Crystal & Space group & System & Functional & Remark & Result & experiment \\
\hline
LuPtGa2 & P4/mmm & - & GGA-PBEsol & doubtful & theoretical density 12.19 g/cm^3 & - \\
LaBiSc2O6 & P4/mmm & - & SevenNet-l3i5 (machine-learned potential) & without LO-TO splitting & highest optical phonon frequency at Γ 695 cm^-1 & - \\
aluminum nitride & - & - & GW (G₀W₀@PBE) & - & computed bandgap 5.78 eV & band gap = 6.2 eV (2H, 300 K) \\
VPd3 & Pm-3m & - & GGA-PBEsol & not the ground state & N(E) within ~0.2 eV of E_F 1.142 states/eV per atom; mean magnitude of the group velocity on the Fermi surface 2.252 10⁵ m/s; spin polarisation in the vicinity of the Fermi level 90.23 %; largest local magnetic moment (spin contribution) 1.279 μB & - \\
Ru3Rh & P-6m2 & -1% (0001) biaxial strain & GGA-PBE & - & lattice strain Δd/d_0 of the (0001) planes 0.618 % & - \\
V4Mn2O9F3 & Amm2 & - & PBE+U & - & formation energy per atom -2.52 eV atom⁻¹ & - \\
WMo3S4Se4 & Cm & +4.5% uniaxial strain along [001] & PBE+D3(BJ) & - & cell volume per atom 19.1 Å³ per atom & - \\
SbAl3P3As & Pmm2 & - & r2SCAN meta-GGA & doubtful: it includes the strain energy of another functional's geometry & formation energy per atom -0.31 eV atom⁻¹ & - \\